DFT-r2SCAN run on tetragonal Ba₂SrMg in P4/mmm finished: magnetisation = 0.022 T, spin polarisation at Fermi level = -15 %
DFT-r2SCAN run on orthorhombic Ti₃Fe₄Si₄ in Immm finished: largest spin moment within a sphere = 2.09 μB, mean spin splitting in the top 1 eV of filled states = 0.069 eV, mean spin splitting in the bottom 1 eV of empty states = 0.067 eV, largest spin polarisation of a current = 28 %, best other order less best altermagnet = 2.0 meV per magnetic atom
r²SCAN+U run on MnGeO3 in Pmma finished: electrons per atom (filled shells, Mn 3d) = 5.2, band centre from the valence band top (filled shells, Mn 3d) = -2.66 eV, electrons per atom (filled shells, Ge 4s) = 0.6, band centre from the valence band top (filled shells, Ge 4s) = -8.76 eV, electrons per atom (filled shells, Ge 4p) = 0.9, band centre from the valence band top (filled shells, Ge 4p) = -5.79 eV
DFT-r2SCAN run on orthorhombic V₂CrRu₃ in Cmmm finished: permittivity at 633 nm (ε1) = 7.4, permittivity at 633 nm (ε2) = 37
DFT-r2SCAN run on cubic LiZrRuSb in F4̄3m finished: volume = 17 Å³/atom
r²SCAN+rVV10 run on rhombohedral La₈As₃PS₄ in R3̄m finished: field gradient Vzz (As) = 1.21 ×10²¹ V/m², field gradient's asymmetry (As) = 0.03, quadrupole coupling size (As) = 9.13 MHz, highest NQR line (As) = 4.57 MHz, field gradient Vzz (P) = 0.50 ×10²¹ V/m², field gradient's asymmetry (P) = 0.00
DFT-r2SCAN run on tetragonal Ho₂Pd₂Pb in P4/mbm finished: field gradient Vzz (Pd) = 11.1 ×10²¹ V/m², field gradient's asymmetry (Pd) = 0.33, quadrupole coupling size (Pd) = 177 MHz, highest NQR line (Pd) = 52.1 MHz, field gradient Vzz (Pb) = 20.8 ×10²¹ V/m², field gradient's asymmetry (Pb) = 0.00
r²SCAN+rVV10 run on CaLa5Se8 in I-4 finished: plasma frequency = 1.43 eV, rms Fermi velocity = 1.85 ×10⁵ m/s, resistivity times mean free path = 46.6 ×10⁻¹⁶ Ω m², lowest plasma frequency = 1.40 eV, highest plasma frequency = 1.48 eV, resistivity times mean free path along best axis = 44.7 ×10⁻¹⁶ Ω m²